Within r2SCAN+U, CaMn3(P2O7)2 (P21/c) is found to have an EFG Vzz (Ca) of -2.57 ×10²¹ V/m², a (Vxx − Vyy)/Vzz at the Ca site of 0.61, a size of the Ca NMR quadrupolar coupling CQ of 2.53 MHz and a highest Ca NQR frequency of 0.521 MHz.
Ti2MnCo (Fm-3m) was studied in r2SCAN meta-GGA, where its ε″ (interband, 3 eV) equals 26 and its ε″ (interband, 5 eV) equals 10.
Nb4ZnGeC2 (P-6m2) was studied in r2SCAN meta-GGA, where its ε″ (interband, 0.5 eV) equals 83, its ε″ (interband, 0.75 eV) equals 60, its ε″ (interband, 1 eV) equals 45, its ε″ (interband, 1.25 eV) equals 34, its ε″ (interband, 1.5 eV) equals 27 and its ε″ (interband, 2 eV) equals 20.
CuAl2Cl8 (P21/c) was studied in r2SCAN+rVV10, where its ΔEf equals -1.5 eV atom⁻¹.
Within r2SCAN+rVV10, RbSrInBr6 (P-31c) is found to have an average Bader volume of Rb of 29.5 Å³, an average Bader volume of Sr of 19.8 Å³, an average Bader volume of In of 15.2 Å³ and an average Bader volume of Br of 43.6 Å³.
Nb2Rh6B (Fm-3m) was studied in r2SCAN meta-GGA, where its Nb 4d orbital occupancy per atom equals 3.9, its occupied Nb 4d band centre relative to EF equals -3.44 eV, its Rh 4d orbital occupancy per atom equals 8.2, its occupied Rh 4d band centre relative to EF equals -3.36 eV, its B 2p orbital occupancy per atom equals 2.4 and its occupied B 2p band centre relative to EF equals -5.47 eV.
Hg5At2 (C2/m) was studied in r2SCAN+rVV10, where its splitting of the top two valence bands equals 0.23 eV.
Ag3SbO4 (P4122) was studied in r2SCAN meta-GGA, where its r2SCAN gap without SOC equals 0.25 eV.
Within r2SCAN meta-GGA, Pd8CuZn2 (C2/m) is found to have an average interband contribution to Im(ε) in the 800–2500 nm range of 52.
Within r2SCAN+rVV10, BaAgPuTe3 (Cmcm) is found to have an electron effective mass along c of 3.9 m_0 and an electron m* (∥ a) of 7.3 m_0.
β-Al2TiO5 was studied in r2SCAN meta-GGA, where its modulus of rigidity (G) equals 105 GPa, its E-modulus equals 268 GPa, its Poisson's ratio ν equals 0.28, its mass density equals 3.72 g/cc, its hydrostatic bulk modulus equals 200 GPa and its universal anisotropic index equals 0.32. Measurements on it find a Young's modulus of 18 GPa (300 to 1260 K, mean over range, likely microcracked ceramic), a Poisson's ratio of 0.2 and a density of 3.7 g/cm³.
C11H10N2O5 (P-1) was studied in r2SCAN+rVV10, where its nearest-neighbour C–H distance equals 1.08 angstrom, its nearest-neighbour C–O distance equals 1.21 angstrom, its nearest-neighbour O–N distance equals 1.22 angstrom, its nearest-neighbour C–N distance equals 1.37 angstrom and its nearest-neighbour spacing d(C–C) equals 1.38 angstrom.
CaAg2Au4 (I4/mmm) was studied in r2SCAN meta-GGA, where its modulus of rigidity (G) equals 24.9 GPa, its E-modulus equals 69.1 GPa, its Poisson's ratio ν equals 0.39, its mass density equals 12.7 g/cc, its hydrostatic bulk modulus equals 102 GPa and its universal anisotropic index equals 0.96.
Y2FeAlC (P4/mmm) was studied in r2SCAN meta-GGA, where its ε″ (interband, 3 eV) equals 13 and its ε″ (interband, 5 eV) equals 4.9.
CsLiNpBr5 (P-1) was studied in r2SCAN+rVV10, where its hole mass 14° off the bc-plane normal equals 13 m_0 and its mh* (9° from b) equals 50 m_0.
Tb3CuAl3Ge2 (P-62m) was studied in r2SCAN meta-GGA, where its absorption cross section per unit volume of a small sphere in water from 400 to 700 nm equals 12 μm²/μm³ and its absorption cross section per unit volume of a small sphere in water from 700 to 1350 nm equals 3.4 μm²/μm³.
Within r2SCAN+U, Ac2MnCrO6 (Cmmm) is found to have an average volume per atom of 12 Å³ per atom.
Within r2SCAN+U shifted to the HSE06 gap, Co2As2O7 (Cm) is found to have a threshold energy for direct absorption of 1 per micrometer of 4.19 eV, a calculated E_onset − Eg of 0.40 eV, a threshold energy for direct absorption of 10 per micrometer of 5.25 eV, an α_dir(589 nm) of 0.00 per μm and an ideal solar cell efficiency for a 0.5 μm thick absorber with direct absorption only of 0.1 %.
Ir3GeB (P21/m) was studied in r2SCAN meta-GGA, where its C46 equals 43.1 GPa.
Within r2SCAN meta-GGA, ordered Rb0.5Na0.5VO3 (C2/c) is found to have a ΔEf of -2.5 eV atom⁻¹.
Within HSE06 hybrid DFT, BaCaPtO3 (C2/m) is found to have a calculated VBM–CBM gap of 2.2 eV.
Within r2SCAN+U+rVV10, Cs3KMn2Br9 (P-3m1) is found to have a D(EF) of 0.17 per eV per atom.
Mn2ScSe3 (C2/m) was studied in HSE06 hybrid DFT, where its calculated smallest valence-to-conduction band separation at the same k-point equals 0.39 eV.
Within r2SCAN meta-GGA, Tb3Pd7P4 (C2/m) is found to have a D(EF) of 0.54 per eV per atom.
Within HSE06 hybrid DFT, In2BP3O12 (P63/m) is found to have a calculated VBM–CBM gap of 6.1 eV.
Within r2SCAN meta-GGA, CaMg2TeO6 (R3) is found to have a slope of Eg versus pressure of 41.2 meV/GPa, a calculated band gap volume deformation potential of -5.53 eV, a calculated direct-gap volume deformation potential aV of -5.80 eV and a hydrostatic bulk modulus of 134 GPa.
Within r2SCAN + SOC, FrHg3Cl7 (C2/m) is found to have a valence-band split-off energy of 0.094 eV, a spin-splitting energy ΔE (VB) of 0.00 meV, a spin-splitting parameter α of the valence band of 0.00 eV Å, a conduction-band spin splitting of 0.00 meV and a conduction-band spin-splitting coefficient α of 0.00 eV Å.
BaV(PO4)2 (C2/m) was studied in r2SCAN+U, where its electron m* (∥ a) equals 2.5 m_0 and its b-axis electron effective mass equals 6.1 m_0.
TlAlS2 (C2/c) was studied in r2SCAN+rVV10, where its ΔE_hull equals 0.0 meV per atom, its cohesive energy Ec equals 4.11 eV atom⁻¹, its mass density equals 5.00 g/cc and its formation enthalpy with spin-orbit coupling equals -1.003 eV atom⁻¹.
Pd4Pt3P2 (P-1) was studied in r2SCAN meta-GGA, where its average Bader charge of Pd equals 0.05 e, its average Bader charge of Pt equals -0.21 e and its average Bader charge of P equals 0.22 e.
CaPdSi (P21/c) was studied in r2SCAN meta-GGA, where its N_3d(EF) of Ca in states/(eV·Ca atom) equals 0.26, its N_4d(EF) of Pd in states/(eV·Pd atom) equals 0.21 and its N_3p(EF) of Si in states/(eV·Si atom) equals 0.45.
Within r2SCAN+rVV10 shifted to the HSE06 gap, CsCd2Cl5 (Cmcm) is found to have a threshold energy for direct absorption of 1 per micrometer of 4.80 eV, a calculated E_onset − Eg of 0.55 eV, a threshold energy for direct absorption of 10 per micrometer of 5.40 eV, an α_dir(589 nm) of 0.00 per μm and an ideal solar cell efficiency for a 0.5 μm thick absorber with direct absorption only of 0.0 %.